compound, case, method, remark, gain in potential energy (at 0.8 fs) [eV], gain in potential energy (at 5.1 fs) [eV], gain in potential energy (at 9.3 fs) [eV], gain in potential energy (at 13.4 fs) [eV], gain in potential energy (at 15.9 fs) [eV], gain in potential energy (at 23.6 fs) [eV]
"F/Si(100)-(2×1) (two F per dimer, one on each atom)", "one impact of a neutral 25 eV Ne atom, perpendicular incidence, target point 0.1 Å from the highest Si, line 0.59 Å from F lying 1.5 Å above the top and 0.10 Å from Si lying at the top, substrate at 0 K, depth zero at the host's highest atom and negative above it", r2SCAN molecular dynamics, "one trajectory, not a mean", 0.02, 0.21, 3.30, 10.43, 6.29, 1.90